Pt2NiIn [Cmcm] | r2SCAN | shear modulus μ: 53 GPa | elastic modulus (E): 146 GPa